Crystal & Symmetry & Case & Method & Remark & Result \\
\hline
hexagonal WSi2 & - & (10-11) surface, top layer Si, then WSi, from the bulk band edges & DFT (r2SCAN) & - & electron affinity 4.37 eV \\
TbB6 & #221 & (111) surface, top layer 3 B, then Tb & DFT (r2SCAN) & - & surface energy 1.45 J/m² \\
La3BiO7 & Cmcm & (110) surface, ending in half a plane of La2Bi2 over 3 O, from the bulk band edges & DFT (r2SCAN) & - & electron affinity 2.73 eV \\
SrGaAl3O7 & C2/c & random alloy & hybrid DFT (HSE06) & - & computed band gap 5.19 eV \\
low quartz (SiO2) & - & Mg–P defect pair (Mg_Si–P_Si) & hybrid DFT (HSE06) & the host may rearrange around Mg_Si–P_Si(+2) & net spin moment (charge +2) 1 μB \\
m-ZrO2 & - & Ca–Nb defect pair (Ca_Zr–Nb_Zr) & DFT (r2SCAN) & - & transition level above valence band (-1/-2) 3.62 eV; transition level above valence band (-2/-3) 4.11 eV \\
Ca6HfO8 & #225 & O vacancy (V_O), site 24e at 0.22 0 0 & r2SCAN with HSE06 band edges & further charges may be stable & unpaired electrons (charge +2) 0.00; unpaired electrons (charge +1) 1; unpaired electrons (charge 0) 0.00 \\
zinc-blende GaAs & F-43m & H on As's site, in the growth that favours it most & r2SCAN with HSE06 band edges & - & formation energy with Fermi level in mid gap 3.04 eV \\
U2O2Cl5 & #65 & - & r2SCAN+U & - & magnetic moment 0.00 μB per atom \\
Al4B6O15 & #146 & B-on-Al antisite defect (B_Al), site 3a at 0 0 0 & r2SCAN with HSE06 band edges & - & transition level above valence band (+1/0) 1.74 eV; transition level below conduction band (+1/0) 6.02 eV; transition level above valence band (0/-1) 5.92 eV; transition level below conduction band (0/-1) 1.84 eV; transition level above valence band (-1/-2) 6.67 eV; transition level below conduction band (-1/-2) 1.10 eV \\
α-YAl3 & - & neutral Y vacancy (V_Y), Y-rich & DFT (r2SCAN) & - & formation energy 3.37 eV \\
ScInTe3 & #36 & Mg-on-In substitution (Mg_In), in the growth that favours it most & r2SCAN+rVV10 with HSE06 band edges & - & formation energy with Fermi level in mid gap 0.30 eV \\
NiAs-type PtSn & - & (10-11) surface, top layer a half-occupied layer of Pt, then Sn & DFT (r2SCAN) & - & surface energy 1.24 J/m² \\
wurtzite AlN & #186 & Hf–Ti defect pair (Hf_Al–Ti_Al) & hybrid DFT (HSE06) & - & net spin moment (charge +2) 0 μB; net spin moment (charge +1) 1 μB; net spin moment (charge 0) 2 μB \\
BaNi2V2O8 & #148 & (01-15) surface, top layer O, then 2 O & r2SCAN+U & - & moment within spheres of topmost atoms (Ni) 1.60 μB \\
UAu2In & Fm-3m & (111) surface, ending in Au over U & DFT (r2SCAN) & - & work function 4.16 eV \\
LaAsO4 & #88 & interstitial O (O_i) & r2SCAN with HSE06 band edges & - & transition level above valence band (+2/+1) 1.18 eV; transition level below conduction band (+2/+1) 5.09 eV; transition level above valence band (+1/0) 1.34 eV; transition level below conduction band (+1/0) 4.94 eV; transition level above valence band (0/-2) 3.12 eV; transition level below conduction band (0/-2) 3.15 eV \\
Sc3ZnN & Pm-3m & (110) surface, ending in half a plane of Sc over ScZnN & DFT (r2SCAN) & - & tensile surface stress averaged over directions 1.4 N/m \\
MgGaF5 & C2221 & O on F's site, site 4a at 0.66 0 0, in the growth that favours it most & r2SCAN with HSE06 band edges & - & formation energy with Fermi level in mid gap 1.81 eV \\
BaHgSe2 & #26 & F-on-Se substitution (F_Se), site 2b at 0.5 0.02 0.28 & r2SCAN+rVV10 with HSE06 band edges & - & transition level above valence band (+1/-1) 1.06 eV; transition level below conduction band (+1/-1) 0.50 eV \\
Ba2ZnO2F2 & #139 & (105) surface, top layer a half-occupied layer of O, then BaF, from the bulk band edges & hybrid DFT (HSE06) & - & electron affinity 0.42 eV \\
K2TeI6 & P21/c & Ba on K's site & r2SCAN+rVV10 with HSE06 band edges & further charges may be stable & transition level above valence band (+1/0) 1.40 eV; transition level below conduction band (+1/0) 0.77 eV \\
RbHg2NpBr8 & #2 & - & r2SCAN+rVV10 & - & energy above hull 77 meV/atom; cohesive energy 2.79 eV/atom; density 5.38 g/cm³; formation energy with spin-orbit coupling -1.171 eV/atom \\
BaCaMgSbP & #36 & Ba vacancy (V_Ba), in the growth that favours it most & r2SCAN+rVV10 with HSE06 band edges & further charges may be stable & formation energy with Fermi level at valence band top (charge +2) 3.52 eV; formation energy with Fermi level at valence band top (charge +1) 4.17 eV; formation energy with Fermi level at valence band top (charge 0) 3.66 eV; formation energy with Fermi level at valence band top (charge -2) 4.09 eV \\